Simulation summary

r²SCAN gives MnRh₄Sb₃Sr₂ (P4̄m2, No. 115) an intraband plasma frequency of 2.25 eV, a Fermi-surface rms average of v_F of 2.79 ×10⁵ m/s, a product of resistivity and mean free path of 29.9 ×10⁻¹⁶ Ω m², an ω_p,min of 1.10 eV, a max. plasma freq. of 2.65 eV and a ρ × λ (best axis) of 21.8 ×10⁻¹⁶ Ω m².
r²SCAN gives Sc₂Zn (Cmcm, No. 63) an intraband plasma frequency of 2.91 eV, a Fermi-surface rms average of v_F of 2.53 ×10⁵ m/s, a product of resistivity and mean free path of 16.3 ×10⁻¹⁶ Ω m², an ω_p,min of 2.54 eV, a max. plasma freq. of 3.41 eV and a ρ × λ (best axis) of 13.6 ×10⁻¹⁶ Ω m².
r²SCAN gives Al₂ScZn₂ (I4/mmm, No. 139) an intraband plasma frequency of 4.34 eV, a Fermi-surface rms average of v_F of 6.84 ×10⁵ m/s, a product of resistivity and mean free path of 20.6 ×10⁻¹⁶ Ω m², an ω_p,min of 2.96 eV, a max. plasma freq. of 4.88 eV and a ρ × λ (best axis) of 16.8 ×10⁻¹⁶ Ω m².
r²SCAN gives O₆Pd₂PtZn (Cmmm, No. 65) an intraband plasma frequency of 0.51 eV, a Fermi-surface rms average of v_F of 1.51 ×10⁵ m/s, a product of resistivity and mean free path of 335 ×10⁻¹⁶ Ω m², an ω_p,min of 0.36 eV, a max. plasma freq. of 0.69 eV and a ρ × λ (best axis) of 178 ×10⁻¹⁶ Ω m².
r²SCAN predicts that Cu₄Hf₃Si₂ (P6̄2m, No. 189) has an intraband plasma frequency of 2.47 eV, a Fermi-surface rms average of v_F of 3.14 ×10⁵ m/s, a product of resistivity and mean free path of 27.2 ×10⁻¹⁶ Ω m², an ω_p,min of 2.45 eV, a max. plasma freq. of 2.51 eV and a ρ × λ (best axis) of 26.6 ×10⁻¹⁶ Ω m².
r2SCAN+rVV10 predicts that AmCdCsTe₃ (Cmcm, No. 63) has an intraband plasma frequency of 1.33 eV, a Fermi-surface rms average of v_F of 2.42 ×10⁵ m/s, a product of resistivity and mean free path of 73.3 ×10⁻¹⁶ Ω m², an ω_p,min of 0.41 eV, a max. plasma freq. of 2.03 eV and a ρ × λ (best axis) of 33.4 ×10⁻¹⁶ Ω m².
r²SCAN predicts that CuNi₅ (Cmmm, No. 65) has an intraband plasma frequency of 5.96 eV, a Fermi-surface rms average of v_F of 3.54 ×10⁵ m/s, a product of resistivity and mean free path of 7.16 ×10⁻¹⁶ Ω m², an ω_p,min of 5.81 eV, a max. plasma freq. of 6.22 eV and a ρ × λ (best axis) of 6.46 ×10⁻¹⁶ Ω m².
r²SCAN predicts that CaRhIrAs2 (I-4m2) has an intraband plasma frequency of 4.22 eV, a Fermi-surface rms average of v_F of 5.92 ×10⁵ m/s, a product of resistivity and mean free path of 17.0 ×10⁻¹⁶ Ω m², an ω_p,min of 4.06 eV, a max. plasma freq. of 4.51 eV and a ρ × λ (best axis) of 15.5 ×10⁻¹⁶ Ω m².
r²SCAN gives Ga₂Mg₃Sr (C2/m, No. 12) an intraband plasma frequency of 3.75 eV, a Fermi-surface rms average of v_F of 6.19 ×10⁵ m/s, a product of resistivity and mean free path of 22.8 ×10⁻¹⁶ Ω m², an ω_p,min of 2.70 eV, a max. plasma freq. of 4.43 eV and a ρ × λ (best axis) of 16.7 ×10⁻¹⁶ Ω m².
r²SCAN predicts that C₄TeY₆ (Cmcm, No. 63) has an intraband plasma frequency of 1.47 eV, a Fermi-surface rms average of v_F of 2.70 ×10⁵ m/s, a product of resistivity and mean free path of 66.2 ×10⁻¹⁶ Ω m², an ω_p,min of 0.85 eV, a max. plasma freq. of 2.07 eV and a ρ × λ (best axis) of 36.7 ×10⁻¹⁶ Ω m².
r²SCAN gives Cu₆Pd₁₂Zr (R3̄, No. 148) an intraband plasma frequency of 3.31 eV, a Fermi-surface rms average of v_F of 3.94 ×10⁵ m/s, a product of resistivity and mean free path of 20.8 ×10⁻¹⁶ Ω m², an ω_p,min of 2.74 eV, a max. plasma freq. of 4.23 eV and a ρ × λ (best axis) of 13.3 ×10⁻¹⁶ Ω m².
r²SCAN predicts that BaPd₆Si₄ (P6̄m2, No. 187) has an intraband plasma frequency of 3.80 eV, a Fermi-surface rms average of v_F of 5.26 ×10⁵ m/s, a product of resistivity and mean free path of 18.7 ×10⁻¹⁶ Ω m², an ω_p,min of 2.89 eV, a max. plasma freq. of 5.16 eV and a ρ × λ (best axis) of 10.7 ×10⁻¹⁶ Ω m².
r²SCAN gives Ag₂La₂Sr (Cmcm, No. 63) an intraband plasma frequency of 2.75 eV, a Fermi-surface rms average of v_F of 2.99 ×10⁵ m/s, a product of resistivity and mean free path of 21.2 ×10⁻¹⁶ Ω m², an ω_p,min of 1.97 eV, a max. plasma freq. of 3.23 eV and a ρ × λ (best axis) of 16.9 ×10⁻¹⁶ Ω m².
r²SCAN predicts that RuZnP (Pnma) has an intraband plasma frequency of 3.91 eV, a Fermi-surface rms average of v_F of 5.11 ×10⁵ m/s, a product of resistivity and mean free path of 17.1 ×10⁻¹⁶ Ω m², an ω_p,min of 2.78 eV, a max. plasma freq. of 5.42 eV and a ρ × λ (best axis) of 8.92 ×10⁻¹⁶ Ω m².
r²SCAN predicts that O₈P₂YbZn₂ (P1̄, No. 2) has an intraband plasma frequency of 1.18 eV, a Fermi-surface rms average of v_F of 1.27 ×10⁵ m/s, a product of resistivity and mean free path of 116 ×10⁻¹⁶ Ω m², an ω_p,min of 1.02 eV, a max. plasma freq. of 1.29 eV and a ρ × λ (best axis) of 104 ×10⁻¹⁶ Ω m².
r²SCAN predicts that GaInSn (I4mm, No. 107) has an intraband plasma frequency of 9.25 eV, a Fermi-surface rms average of v_F of 13.5 ×10⁵ m/s, a product of resistivity and mean free path of 8.18 ×10⁻¹⁶ Ω m², an ω_p,min of 7.27 eV, a max. plasma freq. of 10.09 eV and a ρ × λ (best axis) of 7.10 ×10⁻¹⁶ Ω m².
r²SCAN gives B₄Cr₃Mo₂ (P2₁/c, No. 14) an intraband plasma frequency of 2.84 eV, a Fermi-surface rms average of v_F of 2.26 ×10⁵ m/s, a product of resistivity and mean free path of 14.8 ×10⁻¹⁶ Ω m², an ω_p,min of 2.28 eV, a max. plasma freq. of 3.30 eV and a ρ × λ (best axis) of 11.1 ×10⁻¹⁶ Ω m².
r²SCAN gives YNi4ZnGa2 (R-3m) an intraband plasma frequency of 4.79 eV, a Fermi-surface rms average of v_F of 4.76 ×10⁵ m/s, a product of resistivity and mean free path of 11.3 ×10⁻¹⁶ Ω m², an ω_p,min of 3.71 eV, a max. plasma freq. of 5.24 eV and a ρ × λ (best axis) of 9.15 ×10⁻¹⁶ Ω m².
r²SCAN gives AlCr₄Ta₅ (P4/mmm, No. 123) an intraband plasma frequency of 3.23 eV, a Fermi-surface rms average of v_F of 3.46 ×10⁵ m/s, a product of resistivity and mean free path of 18.0 ×10⁻¹⁶ Ω m², an ω_p,min of 1.16 eV, a max. plasma freq. of 3.86 eV and a ρ × λ (best axis) of 12.7 ×10⁻¹⁶ Ω m².
r²SCAN gives PdPt₇ (Fm3̄m, No. 225) an intraband plasma frequency of 7.68 eV, a Fermi-surface rms average of v_F of 4.37 ×10⁵ m/s and a product of resistivity and mean free path of 4.29 ×10⁻¹⁶ Ω m².
r2SCAN+rVV10 predicts that CeCs₃Pb₂Se₆ (C2/m, No. 12) has an intraband plasma frequency of 1.42 eV, a Fermi-surface rms average of v_F of 2.12 ×10⁵ m/s, a product of resistivity and mean free path of 54.3 ×10⁻¹⁶ Ω m², an ω_p,min of 0.42 eV, a max. plasma freq. of 1.75 eV and a ρ × λ (best axis) of 36.3 ×10⁻¹⁶ Ω m².
r²SCAN gives ordered Zr₀.₅Ti₁.₅CSb (P3m1, No. 156) an intraband plasma frequency of 4.67 eV, a Fermi-surface rms average of v_F of 4.57 ×10⁵ m/s, a product of resistivity and mean free path of 10.8 ×10⁻¹⁶ Ω m², an ω_p,min of 3.44 eV, a max. plasma freq. of 5.18 eV and a ρ × λ (best axis) of 8.71 ×10⁻¹⁶ Ω m².
r²SCAN gives C₄NiSc₃ (Immm, No. 71) an intraband plasma frequency of 2.63 eV, a Fermi-surface rms average of v_F of 3.71 ×10⁵ m/s, a product of resistivity and mean free path of 28.0 ×10⁻¹⁶ Ω m², an ω_p,min of 1.62 eV, a max. plasma freq. of 3.33 eV and a ρ × λ (best axis) of 18.9 ×10⁻¹⁶ Ω m².
r²SCAN predicts that AgInZn (P4/nmm, No. 129) has an intraband plasma frequency of 7.11 eV, a Fermi-surface rms average of v_F of 12.7 ×10⁵ m/s, a product of resistivity and mean free path of 12.9 ×10⁻¹⁶ Ω m², an ω_p,min of 5.18 eV, a max. plasma freq. of 7.89 eV and a ρ × λ (best axis) of 10.8 ×10⁻¹⁶ Ω m².